harmonic transition-state theory on optB88-vdW//rev-vdW-DF2 gives *BI<sub>3</sub> → *BI<sub>2</sub> + *I over Mo(110) (remark: the same calculation in rev-vdW-DF2 missed its lab check on barriers; no saddle, as the path falls straight to the products; a reactant or product has no intact minimum; further bonds break past the saddle) a log10 of the forward rate constant in s⁻¹ (200 °C) of 12.8, a log10 of the forward rate constant in s⁻¹ (300 °C) of 12.8, a log10 of the forward rate constant in s⁻¹ (400 °C) of 12.8 and a log10 of the reaction probability per collision from the gas (300 °C) of 0.0.
r2SCAN+rVV10 gives the reaction Ge-O + HBr → Ge-Br + H-O of one molecule with one Ge-O bond in GeO<sub>2</sub> glass (at one 1.74 Å bond picked for a low transition state, with the attacked Ge bonded to 4 O, and the leaving O to 2 Ge at an angle of 131° to the bond) (remark: a learned potential made the glass) a zero-point correction to the energy of the molecule beside the bond before it reacts (relative to the free gas and the empty glass) of 0.05 eV.
r2SCAN predicts that Au on B's site in NbB2 (space group P6/mmm) has a Bader charge of Au of -1.46 e, a magnetic moment of Au of 0 μB, a relaxation volume of 17.3 Å³, a shortest Au-B distance of 2.04 Å and a shortest Au-Nb distance of 2.63 Å.
r2SCAN+rVV10 predicts that a gain peak (mostly the O-H stretch of weakly hydrogen-bonded OH bonded to two Al) in the infrared difference spectrum (after less before, reacting groups only, field normal to the surface, 20 cm-1 line width) of the step O-H* + Hf(MeCp)2Me(OMe) → O-Hf(MeCp)2(OMe)* + CH4 on hydroxylated α-Al2O3(0001), with 15.3 bridging OH per nm² (1.4 nm² cell) (remark: not checked against measurements; the product may have lower forms) has an infrared intensity gained (per cell, as that of one line of the same height) of 18 km/mol.
HSE06 gives Fe_Zr defect in a free-standing 1T-ZrSe<sub>2</sub> monolayer (remark: depends on the cell's size; a hybrid suits the metal reservoir poorly; a lower bound, as the guest's own compounds aren't counted; not checked against measurements) a formation energy when neutral (Zr-rich, with Fe from bcc Fe) of 4.44 eV and a formation energy when neutral (Se-rich, with Fe from bcc Fe) of -0.26 eV.
r2SCAN+rVV10 gives the Zr_Mo+O_S complex, two substituents on neighbouring sites, in isolated free-standing monolayer 2H-MoS<sub>2</sub> (remark: a lower bound, as the guest's own compounds aren't counted; not checked against measurements) a formation energy when neutral (Mo-rich, with Zr from hcp Zr and O from O2 gas) of -3.73 eV and a formation energy when neutral (S-rich, with Zr from hcp Zr and O from O2 gas) of -5.12 eV.
r2SCAN ΔSCF predicts that a Zn atom (with a share of the trapped electrons; neighbours O at 1.94, 2.08 and 2.15 Å; nearest metal Zn at 2.46 Å; 4.96 Å from the defect) at interstitial H (charge -1; as a hydroxyl; nearest metals Zn at 2.4 Å, Zn at 2.4 Å, Zn at 2.7 Å, Zn at 2.9 Å and Ga at 3.3 Å) in amorphous oxide of Ga and Zn in the atomic ratio 1:2 (remark: not checked against measurements; a learned potential made the glass; metals trap two of the electrons, and in HSE06 such forms are almost never as stable as charge +1; includes a lasting rearrangement of the glass; without the cell's charged background, about 0.2 eV higher per unit of positive charge) has a core-level Zn 2p binding-energy shift (relative to its element's mean in the defect-free film) of 0.10 eV.
LDA gives an antiparallel bilayer of H-WTe2 on PtS2 in AbC AcA stacking (sites lettered from the bottom, anions in capitals, strained to a common lattice) (remark: not checked against measurements) a theoretical band gap of 0.8 eV.
rev-vdW-DF2 gives an ordered monolayer of the aminosilane C14H16F17NSi (O-H* + R-SiMe2(NMe2) → O-SiMe2R* + HNMe2, R = 1H,1H,2H,2H-perfluorodecyl) on hydroxylated rutile SnO2(110), with 4.7 terminal OH and 4.7 bridging OH per nm² (remark: this kind of calculation missed its lab check; sensitive to the slab's thickness) a packing density with the lowest energy per molecule (out of 2.33 and 3.11) of 2.33 molecules/nm².
optB88-vdW on rev-vdW-DF2 geometries predicts that an ordered monolayer of the sulfonic acid C8H18O3S (R-SO3H → RSO3* + ½ H2, R = octyl) on clean Ni(111) (3.85 molecules per nm², 1 per cell) (remark: not checked against measurements; uncertain by about 0.2 μB) has a change in the ferromagnetic slab's spin moment on coating of 0.2 μB per molecule.
DD-PBE0 on HSE06 geometries predicts that substitutional gold (Au<sub>Ge</sub>) in diamond-cubic Ge (space group Fd-3m, cubic) (at the measured lattice, charge -2, spin 1/2, about Cs symmetry, nucleus: Ge with 4 Ge at 2.45 to 2.46 Å, 2.45 Å from the atom with the most spin, mean of 2 alike) (remark: sensitive to the k-mesh) has a net spin on the atom (in its Voronoi cell) of 0.030 electrons.
RPBE at r2SCAN's lattice predicts that the phosphorus-selenium pair (P<sub>In</sub>–Se<sub>P</sub>) in zinc blende InP (space group F-43m, cubic) (charge +1, C3v symmetry, local vibrational mode: the highest of 5, 2-fold degenerate) has a harmonic wavenumber (64-site cell, one k-point) of 387 cm-1.